DFT results

According to ωB97M-V//ωB97X-D3(BJ), the reaction SiCl(SH)(g) + e⁻ → SiCl(g) + SH⁻(g) (remark: not checked against measurements) has a thermochemical threshold energy at 0 K of 1.44 eV.
At the LAK ΔSCF on r²SCAN geometries level, a Ga atom (with a share of the trapped electrons; neighbours O at 1.96, 1.98, 2.01 and 2.16 Å; nearest metal Ga at 2.49 Å; 2.76 Å from the defect) at interstitial H (charge -1; as a hydroxyl; nearest metals Ga at 2.6 Å, Ga at 2.6 Å, Ga at 2.8 Å, Ga at 2.8 Å and Ga at 2.9 Å) in Ga₂O₃ in the amorphous phase (remark: not checked against measurements; a learned potential made the glass; metals trap two of the electrons, and in HSE06 such forms are almost never as stable as charge +1; without the cell's charged background, about 0.2 eV higher per unit of positive charge) shows a core-level Ga 2p binding-energy shift (relative to its element's mean in the defect-free film) of -0.39 eV.
At the r²SCAN+rVV10 level, AlMe3 adsorbed on bare NiSi(010), in the setting Pnma, whose b is the shortest axis (undissociated, 0.89 molecules/nm²) (remark: not checked against measurements; the thin slab distorts; counts from the monomer, though the vapour can be largely dimers; the surface is metastable, as it has a lower form; at best metastable, as a reacted form is lower in r2SCAN+rVV10) shows an adsorption energy (negative if bound) of -1.29 eV.
According to r²SCAN, InGaZnO₄:Ta (R3m, 25% substitution on the Zn site, [Ta] = 3.1×10²¹ cm⁻³) (gallium and zinc occupying different crystal layers, neutral dopant superlattice, r2SCAN cell parameters of the undoped host, site symmetry m (C_s), SOC excluded) (remark: not checked against measurements; another form is close in energy, and other methods may prefer it) has a Fermi level above the conduction band edge (undoped host with as many electrons in jellium) of 2.722 eV.
At the DD-r²SCAN level, interstitial hydrogen next to the oxygen self-interstitial in InGaZnO₄ (IGZO) (space group P2/m) (cation-ordered structure, total magnetic moment 1 μB for q = 0 and 0 μB for q = -1) (remark: one charge is never the lowest (negative U); such values missed their lab check) shows a vertical emission energy if radiative (electron capture at charge 0) of 0.34 eV, a vertical photoionization energy (electron release from charge -1) of 3.30 eV, a vertical emission energy if radiative (hole capture at charge -1) of 0.78 eV and a vertical photoionization energy (hole release from charge 0) of 3.74 eV.
According to r²SCAN on r²SCAN+rVV10 geometries, a Si atom (in C2H7NSi; bonded to H and N, and to 2 N of the surface) of the adsorbed product of the step N-H* + N-SiH(NMe2)2* → (N)2SiH(NMe2)* + HNMe2 (earlier: SiH(NMe2)3 binds at N-H and loses NMe2 as HNMe2) on (0001) face of beta-Si₃N₄ bearing 6.0 NH₂ and 6.0 NH species per square nanometre (θ = 0.67 nm⁻²) (remark: the product may have lower forms) has a Bader charge of Si (ground state) of 2.97 e, a Bader charge of Si (with the core hole, counting its charge) of 2.70 e and an adsorbate's gain of Bader electrons with the core hole (which overstates the charge transfer) of 0.61.
According to optB88-vdW//rev-vdW-DF2, N₂H₄(ads) on Br-precovered Mo(110) with an Br areal density of 5.3 × 10^14 cm⁻² (surface cell area 1.12 nm²) (remark: the same calculation in rev-vdW-DF2 missed its lab check on clean surfaces; the layer rearranges into a higher form than its reference, and a lower one may exist) has an adsorption energy (negative if bound) of -1.40 eV and a change in adsorption energy from the clean surface (positive if weaker) of 0.32 eV.
According to r²SCAN+rVV10, an unsupported 10-cation-layer slab model of the rutile (P42/mnm) SnO₂ (001) surface (uncovered surfaces) (remark: not checked against measurements) has a mean cation Bader charge in cation layer 1 (counted from the surface, mean of both faces) of 2.35 e, a mean cation Bader charge in cation layer 2 (counted from the surface, mean of both faces) of 2.58 e, a mean cation Bader charge in cation layer 3 (counted from the surface, mean of both faces) of 2.60 e, a mean cation Bader charge in cation layer 4 (counted from the surface, mean of both faces) of 2.60 e and a mean cation Bader charge in cation layer 5 (counted from the surface, mean of both faces) of 2.60 e.
According to ωB97X-D3(BJ), gaseous IrO(acac)(CO)2 (acac: acetylacetonate) has a dipole moment of 5.47 D.
According to transition-state theory with Eckart tunneling on PW6B95-D3(BJ)//ωB97X-D3(BJ), the gas-phase ligand exchange Mo(CH2CHCH2)Cp(CO)2 + AlH3 → MoH(CH2CHCH2)(CO)2 + AlH2Cp (remark: not checked against measurements; in ωB97M-V at 300 °C it's limited by the products' separation, so only an upper bound) has a log10 of the rate constant in cm³ molecule⁻¹ s⁻¹ (100 °C, high-pressure limit) of -34.0, a log10 of the rate constant in cm³ molecule⁻¹ s⁻¹ (200 °C, high-pressure limit) of -28.1, a log10 of the rate constant in cm³ molecule⁻¹ s⁻¹ (300 °C, high-pressure limit) of -24.2 and a log10 of the rate constant in cm³ molecule⁻¹ s⁻¹ (400 °C, high-pressure limit) of -21.5.
At the r²SCAN level, a C dangling bond back-bonded to three Si atoms near the Al₂O₃/4H-SiC(0001) interface (0.9 Å into the 4H-SiC from interface 2, the C face, (000-1), of 4H-SiC against Al2O3, total charge +1, reaction: among the atoms of C-H + H in a bond of the channel, a step that breaks C-Si, C-H and Al-H and forms C-H and C-Al) (remark: one path at one site in one model; a more direct path may be much lower; the reactants have a lower arrangement; the products have a lower arrangement; only H's modes are counted; the same calculation in HSE06 missed its lab check) shows a zero-point correction to the forward barrier (with hydrogen) of -0.139 eV, a zero-point correction to the forward barrier (with deuterium) of -0.099 eV, a zero-point correction to the reverse barrier (with hydrogen) of -0.130 eV, a zero-point correction to the reverse barrier (with deuterium) of -0.092 eV, a zero-point correction to the reaction energy (with hydrogen) of -0.010 eV and a zero-point correction to the reaction energy (with deuterium) of -0.007 eV.
According to LAK ΔSCF on r²SCAN geometries, an O atom (of a hydroxyl; neighbours In at 2.19 Å (which has 6 O), In at 2.20 Å (6 O); H at 0.983 Å; 0.98 Å from the defect) at interstitial H (charge +1; as a hydroxyl; nearest metals In at 2.4 Å, In at 2.8 Å, In at 2.8 Å, In at 2.9 Å and Ga at 3.0 Å) in a-InGaZnO (In:Ga:Zn = 4:1:1) (remark: a learned potential made the glass; without the cell's charged background, about 0.2 eV higher per unit of positive charge) has a core-level O 1s binding-energy shift (relative to its element's mean in the defect-free film) of 1.08 eV.
According to PBEsol, rock-salt lutetium monosulfide (remark: not checked against measurements) has a ballistic conductance per area (across the (001) plane) of 0.754 ×10¹⁵ S/m², a ballistic conductance per area (across the (110) plane) of 0.838 ×10¹⁵ S/m², a ballistic conductance per area (across the (111) plane) of 0.869 ×10¹⁵ S/m² and a ballistic conductance per area (mean over all planes) of 0.824 ×10¹⁵ S/m².
At the LDA level, sphalerite-type Al₀.₆₇Sc₀.₃₃N with Ge occupying 12.5% of the cation sublattice and compensating vacancies occupying 4.17% of it (cell and ions relaxed to zero stress, single Al₂₄Sc₁₆Ge₆N₄₈ SQS cell) (remark: not checked against measurements) shows a lattice constant a of 4.515 Å.
According to transition-state theory on rev-vdW-DF2//r²SCAN+rVV10, the reaction MoCl5 → MoCl4* + Cl* at a full inhibitor layer of trimethoxy(propyl)silane (bound by Si(nPr)(OMe)3 → SiC6H15O3* + ½ H2; 1.9 per nm²) on bare Ru(0001) surface (1.57 nm² periodic slab, gas held at 10 Pa) (remark: not checked against measurements; an unconfirmed saddle; the inhibitors move aside, over an unknown barrier; with estimated vibrations) has a log10 of the reverse rate constant in s⁻¹ (400 °C) of 11.8.
According to LAK + Landauer transport, the 90-degree asymmetric boundary joining the (1 0 1) and (1 1 -2) faces of two MnP-type RhSi grains (remark: the same calculation in r2SCAN missed its lab check on pure metals' clean boundaries; sensitive to the cell, as the crystal has few channels) has a specific resistance of 7.19 fΩ m², a mean electron reflection probability (incident from the (1 0 1) grain) of 54.6 %, a mean electron reflection probability (incident from the (1 1 -2) grain) of 69.1 % and a Landauer conductance per area of 0.08603 ×10¹⁵ S/m².
At the ωB97M-V//r²SCAN+rVV10 level, the etch step (*O)2SiF2 + HCl(g) + H2O(g) → (*O)SiClF2 + *OH + H2O(g) (HCl breaking the Si-O back bond, with H2O as the proton's relay; once the site has reacted with 1 HF) on hydroxylated low-cristobalite SiO₂(101) with 4.9 non-geminal silanols per nm² (1.63 nm² surface cell) (remark: not checked against measurements; a better way to the gas may need less) shows a desorption energy of the gaseous product of 0.59 eV.
According to HSE06, carbon on the oxygen site next to interstitial hydrogen in monoclinic hafnium oxide (O site type: 3 × Hf at mean 2.08 Å, spin polarization 0 μB at q = +3 and 1 μB at q = +2, metastable minimum used for q = +2) (remark: it has rearranged away from the named sites; one charge is never the lowest (negative U); from an extrapolated curve; such barriers missed their lab check, and real ones can be far lower) has a classical capture barrier from the configuration-coordinate curves (electron capture at charge +3) of 0.00 eV and a Marcus capture barrier (electron capture at charge +3) of 0.00 eV.
According to harmonic transition-state theory on rev-vdW-DF2, CH₂(a) → CH(a) + H(a) on the Si-terminated (112) face of the tetragonal polymorph of WSi₂ (remark: this method missed its lab check on barriers; the surface itself rearranges) has a log10 of the forward rate constant in s⁻¹ (200 °C) of 6.6, a log10 of the forward rate constant in s⁻¹ (300 °C) of 7.7, a log10 of the forward rate constant in s⁻¹ (400 °C) of 8.5 and a log10 of the backward rate constant in s⁻¹ (300 °C, per site at unit coverages) of 3.9.
According to ωB97M-V//ωB97X-D3(BJ), the gas-phase dissociation Ir(C5Me5)(C2H4)2⁺ → Ir(C2H4)2 + C5Me5⁺ (remark: not checked against measurements) has a dissociation energy at 0 K of 4.27 eV.
At the RPBE level, interstitial boron (Bᵢ) diffusion in body-centered cubic tantalum (path: the lowest for long-range travel) shows a migration barrier of 1.04 eV.
According to HSE06-D3(BJ)//r²SCAN+rVV10, the reaction Ge2H6(g) → Ge2H5* + H* (dissociative adsorption) at two bonded surface atoms (bare Si and bare Si) on otherwise H-terminated Si(110) (1.25 nm² surface cell) (remark: r2SCAN+rVV10 missed its lab check on barriers) has an activation barrier (from the adsorbed state) of 0.42 eV, a transition-state energy (relative to the separated reactants) of -0.27 eV and an overall barrier (largest rise from any state to a later one) of 0.42 eV.
At the LDA + Landauer transport level, Mn at the Σ5 (310)[001] symmetric tilt grain boundary in fcc Cu (substituting for Cu, 4.95 solute atoms per nm²) (remark: the same calculation in r2SCAN missed its lab check on pure metals' clean boundaries; the functionals differ widely on the added resistance; what a magnetic solute adds depends strongly on the functional; may not be converged) shows a specific resistance of one spin channel alone (spin up) of 0.350 fΩ m² and a specific resistance of one spin channel alone (spin down) of 0.711 fΩ m².
According to transition-state theory on PBE0-D3(BJ) on r²SCAN+rVV10 geometries, one HCl molecule in organosilicate glass (SiCOH) with two methyl groups to three Si (modelled as Si27C18O45H54) (remark: not checked against measurements; the glass is a bond-switching model; uncertain by an order of magnitude or more; a real film may be far more permeable; in some cells one of the path's saddles is unconfirmed, so the barrier may be too low, or a lower path may be missing, or the top is approximate, as no saddle converged, or what the saddle joins is unconfirmed) has a log10 of the permeability in mol/(m s Pa) (dilute gas, 200 °C, median over 5 cells) of -15.5 and a log10 of the permeability in mol/(m s Pa) (dilute gas, 400 °C, median over 5 cells) of -15.1.
According to ωB97M-V//r²SCAN+rVV10, the etch step *Al + *OH + HCl(g) + H2O(g) → *Al-Cl + H2O(g) + H2O(g) (HCl turning OH into H2O, with H2O as the proton's relay) on hydroxylated (0001) surface of α-Al₂O₃ with a bridging OH density of 15.3 nm⁻² (1.37 nm² surface cell) (remark: not checked against measurements; a barrierless path may exist; a higher saddle may lie on the way; a lower path may exist; the saddle covers only a later part of the step; the saddle covers only part of the step; the saddle may be that of another motion) has a reverse barrier (from the adsorbed products) of 0.55 eV.
According to r²SCAN+rVV10 with PBEsol's Born charges and ε∞, MgO (halite structure) ((111) film clamped to the lattice of NbN, space group R-3m, pseudocubic axes a ≤ b ≤ c, single domain at 0 K and fixed strain) (remark: not checked against measurements; r2SCAN+rVV10 misses the rise in permittivity seen in real (Be,Mg)O films) has a mean static permittivity of 12.8, a static permittivity normal to the film of 12.4, a static permittivity along a of 12.8, a static permittivity along b of 12.8 and a static permittivity along c of 12.8.
At the B2GP-PLYP-D3(BJ)//ωB97X-D3(BJ) level, the gas-phase dissociation La(SiH3)Cl2 → LaCl2 + SiH3 (remark: not checked against measurements) shows a bond dissociation energy at 0 K of 2.31 eV.
At the r²SCAN ΔSCF on r²SCAN+rVV10 geometries level, a surface Ge atom (bonded to 3 Ge, and to O of the adsorbate; 0.5 Å below the adsorbate-free surface's top heavy atom) beside the adsorbed product of the step MoO2Cl2 → MoO2Cl* + Cl* on bare Ge(100), with buckled dimers (p(2×2)) (coverage 0.78 per nm²) (remark: its lab check passed, but had no case like this; a 3p hole stands in for the 3d one; the product may have lower forms) shows a core-level Ge 3d5/2 binding energy (from the vacuum level of the adsorbate-free surface, calibrated to one measured line) of 34.19 eV, a core-level Ge 3d5/2 binding-energy shift (relative to the substrate's own line) of 0.39 eV, an initial-state part of the Ge 3d5/2 shift (relative to the substrate's own line) of 0.26 eV and a final-state (screening) part of the Ge 3d5/2 shift (relative to the substrate's own line) of 0.13 eV.
At the transition-state theory on rev-vdW-DF2//r²SCAN+rVV10 (no better than guessing on published processes) level, the initial uptake of RuO4 after the inhibitor acetic acid (100 Pa; a full layer wherever it stays) on clean Ru(0001) vs. amorphous SiO₂ with 4.1 OH/nm² (gas-phase precursor at a pressure of 10 Pa) (remark: this method missed its lab check on sticking probabilities; first steps on ideal surfaces, not a film's selectivity; one patch of a glass that a learned potential made; the slab has a lower form; this approach missed its lab check on selectivity; uptake on Ru(0001) is rough) shows a log10 of the uptake rate on Ru(0001) over that on SiO2 (150 °C) of 6.4.
According to LAK on r²SCAN geometries, a Ga atom (bonded to 4 O at 1.82 to 1.87 Å) (the highest in coupling of 3 such) in In-Ga-O in the amorphous phase (In:Ga at. ratio 1:1) (pristine, quenched model 4) (remark: such values missed their lab check; a learned potential made the glass) has a quadrupole coupling C_Q of ⁷¹Ga of 18.3 MHz.
At the PBEsol (partly with r²SCAN force constants) + T-matrix and Boltzmann transport level, interstitial zinc in GaN (gallium nitride) (charge state +2, free-carrier scattering neglected, directionally averaged) (remark: the same calculation in r2SCAN missed its lab check on dopants that give free carriers; the defect's scattering is probably a little low) shows a threshold defect concentration (lowering the lattice thermal conductivity at 300 K by 10%) of 4.2e+18 cm⁻³ and a threshold defect concentration (lowering the lattice thermal conductivity at 300 K by 50%) of 6.2e+19 cm⁻³.
According to r²SCAN-D4//ωB97X-D3(BJ), gaseous PtI4 (name: platinum tetraiodide) (remark: not checked against measurements; includes a large, rough spin-orbit shift; an electronic state is unsure) has a vertical ionization energy of 8.19 eV.